According to HISS, an O vacancy near the interface of SiO2 on Si0.5Ge0.5(001) strained to Si (2.7 Å into the amorphous SiO2 from interface 1, at a site bonded to 2 Si) (remark: one site in one model; one charge is only metastable; the same calculation in HSE06 missed its lab check) has a +1/0 CTL relative to the Si0.5Ge0.5 VBM of -3.19 eV.
According to DFT-r2SCAN, an O vacancy near the HfO2/SiO2/Si0.5Ge0.5(001) interface (Si0.5Ge0.5 strained to Si) (0.1 Å into the amorphous SiO2 from interface 1, the upper (001) face of Si0.5Ge0.5 against SiO2, at a site bonded to 2 Si) (remark: one site in one model; one charge is only metastable; not converged with the cell's size; the same calculation in HSE06 missed its lab check) has a 0/-2 CTL relative to the Si0.5Ge0.5 VBM of 1.59 eV and a -1/-2 CTL relative to the Si0.5Ge0.5 VBM of 0.77 eV.